Calculated properties

Formula & Space group & Method & Result \\
\hline
Ba2BiCuO6 & I4/mmm & DFT (r2SCAN) & reflectivity at 450 nm 17 %; reflectivity at 550 nm 27 %; reflectivity at 633 nm 34 %; reflectivity at 650 nm 35 % \\
La2Rh3AuSn4 & P-4m2 & DFT (r2SCAN) & per-atom electron population of the occupied La(5d) states 2.0; centroid of the occupied La 5d PDOS (E_F = 0) -2.24 eV; per-atom electron population of the occupied La(4f) states 0.2; centroid of the occupied La 4f PDOS (E_F = 0) -1.59 eV; per-atom electron population of the occupied Rh(4d) states 8.5; centroid of the occupied Rh 4d PDOS (E_F = 0) -2.22 eV \\
AlTi2VO6 & P1 & r2SCAN+U shifted to the HSE06 gap & 589 nm index of refraction with vibration direction nearly normal to (001) 2.30; refractive index at 589 nm for light polarized at 22° to b 3.20; RI at 589 nm (vibration direction 9° from a) 3.97 \\
Sr2LaWO6 & C2/m & r2SCAN+U shifted to the HSE06 gap & computed excess of the optical onset over the energy gap 1.33 eV; direct-transition absorption onset at α = 10 × 10⁴ cm⁻¹ 2.76 eV; α_dir(589 nm) 0.36 per μm; η_max of an ideal 0.5 μm thick solar cell (direct transitions only) 9.0 % \\
Li5TaO5 & C2/c & DFT (r2SCAN) & elastic shear modulus 47.6 GPa; elastic modulus (E) 120 GPa; Poisson's ratio 0.26; ρ 4.34 g/cm³; K 81.7 GPa; elastic anisotropy index Aᵁ 0.74 \\
Cs2RbAmF6 & R-3m & hybrid DFT (HSE06) & computed lowest direct bandgap 3.76 eV \\
LaYPt4Sn2 & P-6m2 & DFT (r2SCAN) & per-atom electron population of the occupied Pt(5d) states 9.0; centroid of the occupied Pt 5d PDOS (E_F = 0) -3.34 eV; per-atom electron population of the occupied Sn(5s) states 1.4; centroid of the occupied Sn 5s PDOS (E_F = 0) -8.17 eV; per-atom electron population of the occupied Sn(5p) states 2.8; centroid of the occupied Sn 5p PDOS (E_F = 0) -3.61 eV \\
MgZn2O3 & Immm & DFT (r2SCAN) & linear pressure coefficient of E_g 29.9 meV/GPa; computed ∂E_g/∂(ln V) -5.49 eV; computed volume deformation potential of the minimum direct band gap -6.39 eV; K 184 GPa \\
Sr2SnGeN & P21/m & r2SCAN+rVV10 & real part of the relative permittivity at 633 nm 9.9; imaginary part of the dielectric function at 633 nm 11 \\
TlAg3Cl2F6 & C2/m & DFT (r2SCAN) & size of the spin moment per chlorine atom with spin-orbit interaction included 0.18 Bohr magnetons \\
TiPt6Sb & P4/mmm & DFT (r2SCAN) & plasma frequency ω_p 2.69 eV; Fermi velocity v_F (rms) 2.58 ×10⁵ m/s; bulk resistivity × electron mean free path 19.4 ×10⁻¹⁶ Ω m²; lowest Drude plasma frequency 2.56 eV; largest principal value of ω_p 2.75 eV; best-axis ρλ 18.3 ×10⁻¹⁶ Ω m² \\
PuAl4 & Imma & DFT (r2SCAN) & density of states at the Fermi level 0.67 per eV per atom \\
Cs2LiMoCl6 & R-3m & r2SCAN+U+rVV10 shifted to the HSE06 gap & direct-transition absorption onset at α = 1 × 10⁴ cm⁻¹ 3.83 eV; computed excess of the optical onset over the energy gap 0.21 eV; direct-transition absorption onset at α = 10 × 10⁴ cm⁻¹ 5.00 eV; α_dir(589 nm) 0.00 per μm; η_max of an ideal 0.5 μm thick solar cell (direct transitions only) 0.2 % \\
K4Pu3ZrTe8 & R-3m & r2SCAN+rVV10 & volume magnetization μ_0M 0.33 T; spin polarisation P(E_F) 100 % \\
CsYb3Se4 & P63/mmc & r2SCAN+rVV10 & density of states at the Fermi level 1.56 per eV per atom \\
CrGeTe3 & Cmc21 & r2SCAN+rVV10 & E_f -0.21 eV per atom \\
Ta3CP & Cmcm & DFT (r2SCAN) & average Bader charge of Ta 1.25 e; average Bader charge of C -2.02 e; average Bader charge of P -1.73 e \\
Y5Te8 & C2/m & r2SCAN+rVV10 & plasma frequency ω_p 1.77 eV; Fermi velocity v_F (rms) 3.22 ×10⁵ m/s; bulk resistivity × electron mean free path 53.7 ×10⁻¹⁶ Ω m²; lowest Drude plasma frequency 1.36 eV; largest principal value of ω_p 1.97 eV; best-axis ρλ 43.4 ×10⁻¹⁶ Ω m² \\
Bi2AuSe2 & P21/m & r2SCAN+rVV10 & average atomic basin volume of bismuth from Bader analysis 26.1 Å³; average atomic basin volume of gold from Bader analysis 25.3 Å³; average atomic basin volume of selenium from Bader analysis 30.9 Å³ \\
Ba2ZnBiAs & Cmc21 & hybrid DFT (HSE06) & computed band gap E_g 0.14 eV \\
InGa3N4 & Cm & r2SCAN shifted to the HSE06 gap & long-wavelength refractive index 2.33; ion-clamped dielectric constant 5.41; refractive index at 589 nm 2.50; optical anisotropy Δn in the long-wavelength limit 0.041; birefringence value (Δn) at λ = 589 nm 0.037; direct-transition absorption onset at α = 1 × 10⁴ cm⁻¹ 2.27 eV \\
Hf3Zn & Pm-3m & DFT (r2SCAN) & E_f -0.06 eV per atom \\
CoMnN2 & I-42d & DFT (r2SCAN) & per-atom electron population of the occupied Co(3d) states 7.3; centroid of the occupied Co 3d PDOS (E_F = 0) -2.74 eV; per-atom electron population of the occupied Mn(3d) states 5.2; centroid of the occupied Mn 3d PDOS (E_F = 0) -3.64 eV; per-atom electron population of the occupied N(2p) states 4.2; centroid of the occupied N 2p PDOS (E_F = 0) -5.07 eV \\
Ac2AuO2 & I4/mmm & DFT (r2SCAN) & imaginary part of the dielectric constant due to interband transitions at 0.5 eV 2.8; imaginary part of the dielectric constant due to interband transitions at 0.75 eV 2.3; imaginary part of the dielectric constant due to interband transitions at 1 eV 1.9; imaginary part of the dielectric constant due to interband transitions at 1.25 eV 1.7; imaginary part of the dielectric constant due to interband transitions at 1.5 eV 1.0; imaginary part of the dielectric constant due to interband transitions at 2 eV 0.11 \\
ZrFeCoP2 & I-4m2 & DFT (r2SCAN) & unscreened free-electron (Drude) plasma energy 3.20 eV; lowest-energy plasmon 21.50 eV; percentage of solar radiation absorbed by an opaque slab 46 %; visible light transmission (VLT) through a 10 nm film 29 %; hyperbolic bandwidth 0.00 eV; mean imaginary dielectric constant ε₂ due to interband transitions at wavelengths of 800 to 2500 nm 38 \\
GaGeAsS & P3m1 & r2SCAN+rVV10 shifted to the HSE06 gap & computed excess of the optical onset over the energy gap 0.14 eV; direct-transition absorption onset at α = 10 × 10⁴ cm⁻¹ 2.70 eV; α_dir(589 nm) 2.2 per μm; η_max of an ideal 0.5 μm thick solar cell (direct transitions only) 25.3 % \\
VMnAl2 & F-43m & DFT (r2SCAN) & real part of the relative permittivity at 633 nm -0.50; imaginary part of the dielectric function at 633 nm 21 \\
C11H12F3NO2 & P21 & r2SCAN+rVV10 & average Bader charge of C 0.38 e; average Bader charge of H 0.14 e; average Bader charge of O -1.22 e; average Bader charge of N -1.32 e; average Bader charge of F -0.67 e \\
Bi6HgO4(AsO4)4 & P-1 & DFT (r2SCAN) & average atomic basin volume of bismuth from Bader analysis 18.7 Å³; average atomic basin volume of mercury from Bader analysis 18.1 Å³; average atomic basin volume of arsenic from Bader analysis 7.7 Å³; average atomic basin volume of oxygen from Bader analysis 14.4 Å³ \\
Y3Mg3IrCuAg & P-6 & DFT (r2SCAN) & minimum magnesium–copper bond distance d_min 2.70 Å; minimum yttrium–iridium bond distance d_min 2.90 Å; minimum magnesium–silver bond distance d_min 2.94 Å \\
TiNiP & P-62m & DFT (r2SCAN) & mean imaginary dielectric constant ε₂ due to interband transitions at wavelengths of 800 to 2500 nm 27 \\
VWCrMn & F-43m & DFT (r2SCAN) & volume magnetization μ_0M 0.065 T; spin polarisation P(E_F) -17 % \\